Simulation summary

We ran PBEsol on orthorhombic F2TeTh in Pmmn and found that its VRH shear modulus G is 39.85 GPa, its polycrystalline Young's modulus (Hill) is 105.5 GPa, its ν_H is 0.324, its longitudinal sound velocity v_l (polycrystalline) is 4.192 km/s and its isotropic aggregate V_S is 2.138 km/s.
When Ba2ScAsO6 in Fm-3m is calculated with PET-OMat-S (machine-learned potential) (remark: without LO-TO splitting), the highest Γ-point phonon frequency is 674 cm⁻¹.
We ran PET-OMat-S (machine-learned potential) on hexagonal AlInLa in P63/mmc and found that its C44 is 51.57 GPa, its ν_H is 0.219, its longitudinal sound velocity v_l (polycrystalline) is 4.149 km/s, its isotropic aggregate V_S is 2.489 km/s and its Debye temperature Θ_D from the average sound velocity is 275.7 K.
We ran rMS-RPBEl on cubic CuMnPtSc in F-43m and found that its cell volume per atom is 15.9 Å^3/atom.